Calculated properties

HSE06@PBE gives GaBNP in P3m1 (+1.2% biaxial strain in the (0001) plane) a calculated bandgap of 1.3 eV.